{"formula": "dysprosium aluminate", "sg": "R-3c", "xc": "SevenNet-0 (machine-learned potential)", "heat of formation [eV per atom]": -3.35, "expt.": "DyAlO3 (perovskite, Pnma): formation enthalpy = -1794.6 kJ/mol (298 K)"}
{"formula": "CuCoZnGa", "sg": "F-43m", "xc": "MS-PBEl", "heat of formation [eV per atom]": -0.16}
{"formula": "Co2SbAsO2", "sg": "P21", "xc": "r²SCAN+rVV10", "heat of formation [eV per atom]": -0.64}
{"formula": "YZrCu2Ga2", "sg": "P-6m2", "xc": "LDA", "heat of formation [eV per atom]": -0.55}
{"formula": "Mo2Sn3Ge", "sg": "Fmm2", "xc": "HSE06", "heat of formation [eV per atom]": 0.04}
{"formula": "MgSn2S2Se", "sg": "Immm", "xc": "PET-OMat-S (machine-learned potential)", "heat of formation [eV per atom]": -0.68}
{"formula": "Ta2W3N5", "sg": "P-6m2", "xc": "HSE06", "heat of formation [eV per atom]": -0.49}
{"formula": "Ca3RhC4", "sg": "C2/m", "xc": "r2SCAN", "heat of formation [eV per atom]": -0.34}
{"formula": "Ag2TeBr6", "sg": "R-3", "xc": "r²SCAN+rVV10", "heat of formation [eV per atom]": -0.62}
{"formula": "SnHg4Se2Te3", "sg": "Cm", "xc": "r2SCAN", "heat of formation [eV per atom]": -0.17}
{"formula": "Ca4In", "sg": "I4/m", "xc": "r2SCAN", "heat of formation [eV per atom]": -0.24}
{"formula": "Ti2TaWC4", "sg": "P2/m", "xc": "r2SCAN", "heat of formation [eV per atom]": -0.76}